Computed values

| Formula | System | Method | Remark | Result |
|---|---|---|---|---|
| a-InGaZnO (In:Ga:Zn = 5:1:6) | O atom (neighbours Ga at 1.82 Å (which has 4 O), Zn at 1.97 Å (4 O), Zn at 2.02 Å (5 O), Zn at 2.03 Å (5 O)), quenched sample #7, defects: none, rearranged to lower energy, broadening: 1 eV, energy calibration: measured ZnO peak | r2SCAN with half a core hole | not checked against measurements; a learned potential made the glass | height of the only peak in the O K-edge absorption cross-section 1.52 Mb |
| amorphous gallium zinc oxide with an atomic Ga:Zn ratio of 1:2 | O atom (neighbours Ga at 1.80 Å (which has 4 O), Zn at 2.02 Å (4 O), Zn at 2.02 Å (5 O)), pristine structure from quench run 2, 1 eV line broadening, absolute energy scale set by the measured peak of ZnO | r2SCAN with a full core hole | not checked against measurements; a learned potential made the glass | O K-edge absorption cross section at the 1st of 3 peaks 1.37 Mb; O K-edge XAS intensity at the top of peak 2 of 3 (as a cross section) 0.93 Mb; photoabsorption cross-section σ at the 3rd of 3 O K-edge peaks 0.44 Mb |